First-principles data

BaMg₂O₃ (Immm) / WC / cell volume per atom 13.4 Å³ per atom
Al₃AsP₂ (Imm2) / PET-OMAD-S (machine-learned potential) / G_H 40.04 GPa / polycrystalline Young's modulus (Hill) 102.5 GPa / polycrystalline Poisson's ratio ν (Hill average) 0.280 / Vickers hardness H_V from an empirical formula 6.046 GPa / longitudinal sound velocity v_l (polycrystalline) 6.789 km/s / S-wave velocity of the polycrystalline material 3.755 km/s